[RPBE on rescaled r²SCAN geometries] AuAl2 (space group Fm-3m), free-standing 1.49 nm thick (110) film, 7 atomic layers, 300 K, current along [001] (remark: not checked against measurements): ballistic conductance per unit width at E − E_F = -0.2 eV = 13.5 G₀/nm, ballistic conductance per unit width at E − E_F = -0.1 eV = 12.9 G₀/nm, ballistic conductance per unit width at E − E_F = +0.1 eV = 10.9 G₀/nm, ballistic conductance per unit width at E − E_F = +0.2 eV = 9.59 G₀/nm
[PBEsol on rescaled r²SCAN geometries] Al3Ir (space group P63/mmc), free-standing 0.39 nm thick (0001) film, 3 atomic layers, both faces Al-terminated and cut 1.32 Å above the next Al/Ir layer, 300 K, current along [1-100] (remark: not checked against measurements; very sensitive to the Fermi level; run without spin, though it may be magnetic): ballistic conductance per unit width = 3.45 G₀/nm, ballistic conductance per unit cross-sectional area = 0.692 ×10¹⁵ S/m², per-area ballistic conductance ratio (G/A)/(G/A)_bulk = 2.62, conductivity relative to bulk at the same constant relaxation time = 1.31
[PBEsol on rescaled r²SCAN geometries] NiSi2 (space group Fm-3m), freestanding 0.62-nm-thick (111)-oriented thin film, atomic layers: 6, termination: Si on Ni (both surfaces), as-cut outer layer spacing: 0.78 Å, adsorbate: H (ordered, top surface), coverage: 8 atoms/nm², temperature: 300 K, current direction: [1-21] (remark: not checked against measurements): ballistic conductance per unit width = 4.49 G₀/nm, ballistic conductance per unit cross-sectional area = 0.559 ×10¹⁵ S/m², per-area ballistic conductance ratio (G/A)/(G/A)_bulk = 0.919, conductivity relative to bulk at the same constant relaxation time = 0.639, G_bal/G_bal,clean along the same crystal direction = 0.844
[DFT (r2SCAN)] IrSi (space group Pnma), freestanding 0.83-nm-thick (101)-oriented thin film, 12-atomic-layer slab, both surfaces Ir-terminated, unrelaxed spacing of 0.21 Å to the subsurface Si layer, T = 300 K, transport along [10-1] (remark: not checked against measurements; magnetic here, unlike the bulk, perhaps spuriously; functionals differ widely on its moments): ballistic conductance per unit width at E − E_F = -0.2 eV = 3.68 G₀/nm, ballistic conductance per unit width at E − E_F = -0.1 eV = 3.60 G₀/nm, ballistic conductance per unit width at E − E_F = +0.1 eV = 4.01 G₀/nm, ballistic conductance per unit width at E − E_F = +0.2 eV = 3.85 G₀/nm
[PBEsol on rescaled r²SCAN geometries] Ta2Si (space group I4/mcm), freestanding 1.76-nm-thick (101)-oriented thin film, 27-atomic-layer slab, both surfaces Ta-terminated, unrelaxed spacing of 0.34 Å to the subsurface Si layer, T = 300 K, transport along [1-1-1] (remark: not checked against measurements): ballistic conductance per unit width = 5.74 G₀/nm, ballistic conductance per unit cross-sectional area = 0.254 ×10¹⁵ S/m², per-area ballistic conductance ratio (G/A)/(G/A)_bulk = 0.574, conductivity relative to bulk at the same constant relaxation time = 0.266
[PBEsol on rescaled r²SCAN geometries] Ir (space group Fm-3m), freestanding 3.11-nm-thick (111)-oriented thin film, 14 atomic layers thick, top surface covered by an ordered nitrogen overlayer at 7.8 atoms nm⁻², T = 300 K, current ∥ [1-21] (remark: not checked against measurements): ballistic conductance per unit width at E − E_F = -0.2 eV = 60.1 G₀/nm, ballistic conductance per unit width at E − E_F = -0.1 eV = 61.4 G₀/nm, ballistic conductance per unit width at E − E_F = +0.1 eV = 59.2 G₀/nm, ballistic conductance per unit width at E − E_F = +0.2 eV = 58.7 G₀/nm
[RPBE on rescaled r²SCAN geometries] Al3Hf (space group I4/mmm), freestanding 1.17-nm-thick (112)-oriented thin film, D0_22, 5 atomic layers thick, T = 300 K, transport along [1-10] (remark: not checked against measurements): ballistic conductance per unit width at E − E_F = -0.2 eV = 5.45 G₀/nm, ballistic conductance per unit width at E − E_F = -0.1 eV = 4.84 G₀/nm, ballistic conductance per unit width at E − E_F = +0.1 eV = 5.56 G₀/nm, ballistic conductance per unit width at E − E_F = +0.2 eV = 5.36 G₀/nm
[DFT (r2SCAN)] Nb3Al (space group Pm-3n), freestanding 0.46-nm-thick (100)-oriented thin film, 3-atomic-layer slab, Al/Nb termination on both surfaces, T = 300 K, transport along the higher-conductivity in-plane <100> direction (remark: not checked against measurements; magnetic here, unlike the bulk, perhaps spuriously; functionals differ widely on its moments): ballistic conductance per unit width = 3.18 G₀/nm, ballistic conductance per unit cross-sectional area = 0.541 ×10¹⁵ S/m², per-area ballistic conductance ratio (G/A)/(G/A)_bulk = 0.561, conductivity relative to bulk at the same constant relaxation time = 0.741, percentage of ballistic conductance carried by majority-spin electrons = 66 %
[PBEsol on rescaled r²SCAN geometries] Ag (space group Fm-3m), freestanding 0.71-nm-thick (111)-oriented thin film, 3 atomic layers thick, top surface covered by an ordered oxygen overlayer at 6.9 atoms nm⁻², T = 300 K, current ∥ [1-21] (remark: not checked against measurements): ballistic conductance per unit width at E − E_F = -0.2 eV = 5.06 G₀/nm, ballistic conductance per unit width at E − E_F = -0.1 eV = 5.48 G₀/nm, ballistic conductance per unit width at E − E_F = +0.1 eV = 5.61 G₀/nm, ballistic conductance per unit width at E − E_F = +0.2 eV = 5.74 G₀/nm
[PBEsol + non-self-consistent spin-orbit coupling on rescaled r²SCAN geometries] TaN (space group P-6m2), freestanding 3.05-nm-thick (10-10)-oriented thin film, 24 atomic layers thick, inequivalent surfaces, Ta termination on top, current in the [0001] direction at 300 K (remark: not checked against measurements): ballistic conductance per unit width at E − E_F = -0.2 eV = 10.9 G₀/nm, ballistic conductance per unit width at E − E_F = -0.1 eV = 10.3 G₀/nm, ballistic conductance per unit width at E − E_F = +0.1 eV = 5.56 G₀/nm, ballistic conductance per unit width at E − E_F = +0.2 eV = 4.74 G₀/nm
[RPBE on rescaled r²SCAN geometries] TaSi2 (space group P6222), freestanding 2.4-nm-thick (0001)-oriented thin film, conduction along [10-10] at 300 K, 11 atomic planes thick (remark: not checked against measurements): ballistic conductance per unit width = 12.3 G₀/nm, ballistic conductance per unit cross-sectional area = 0.393 ×10¹⁵ S/m², per-area ballistic conductance ratio (G/A)/(G/A)_bulk = 1.11, conductivity relative to bulk at the same constant relaxation time = 0.780
[RPBE on rescaled r²SCAN geometries] Ti (space group P63/mmc), free-standing 0.46 nm thick (0001) film, 2 atomic layers, 300 K, current along [1-100] (remark: not checked against measurements): ballistic conductance per unit width at E − E_F = -0.2 eV = 4.60 G₀/nm, ballistic conductance per unit width at E − E_F = -0.1 eV = 4.24 G₀/nm, ballistic conductance per unit width at E − E_F = +0.1 eV = 3.48 G₀/nm, ballistic conductance per unit width at E − E_F = +0.2 eV = 4.91 G₀/nm
[PBEsol + non-self-consistent spin-orbit coupling on rescaled r²SCAN geometries] Os2Al3 (space group I4/mmm), freestanding 1.1-nm-thick (110)-oriented thin film, conduction along [1-10] at 300 K, 5 atomic planes thick (remark: not checked against measurements): ballistic conductance per unit width at E − E_F = -0.2 eV = 7.18 G₀/nm, ballistic conductance per unit width at E − E_F = -0.1 eV = 7.45 G₀/nm, ballistic conductance per unit width at E − E_F = +0.1 eV = 5.57 G₀/nm, ballistic conductance per unit width at E − E_F = +0.2 eV = 4.90 G₀/nm
[PBEsol on rescaled r²SCAN geometries] Al3Sc (space group Pm-3m), free-standing 3.07 nm thick (111) film, 13 atomic layers, with 3.5 O atoms/nm² adsorbed in an ordered layer on the top face, 300 K, current along [10-1] (remark: not checked against measurements): ballistic conductance per unit width at E − E_F = -0.2 eV = 15.7 G₀/nm, ballistic conductance per unit width at E − E_F = -0.1 eV = 15.0 G₀/nm, ballistic conductance per unit width at E − E_F = +0.1 eV = 14.1 G₀/nm, ballistic conductance per unit width at E − E_F = +0.2 eV = 14.5 G₀/nm
[DFT (r2SCAN)] Mo3Al (space group Pm-3n), freestanding 1.42-nm-thick (100)-oriented thin film, 11-atomic-layer film at 300 K, mixed Al–Mo termination at each surface, current flow along the less conducting <100> direction in the film plane (remark: not checked against measurements): ballistic conductance per unit width = 9.42 G₀/nm, ballistic conductance per unit cross-sectional area = 0.513 ×10¹⁵ S/m², per-area ballistic conductance ratio (G/A)/(G/A)_bulk = 0.891, conductivity relative to bulk at the same constant relaxation time = 0.726
[PBEsol on rescaled r²SCAN geometries] PtAl2 (space group Fm-3m), freestanding 1.25-nm-thick (110)-oriented thin film, conduction along [001] at 300 K, 6 atomic planes thick (remark: not checked against measurements): ballistic conductance per unit width at E − E_F = -0.2 eV = 13.0 G₀/nm, ballistic conductance per unit width at E − E_F = -0.1 eV = 12.9 G₀/nm, ballistic conductance per unit width at E − E_F = +0.1 eV = 11.4 G₀/nm, ballistic conductance per unit width at E − E_F = +0.2 eV = 10.8 G₀/nm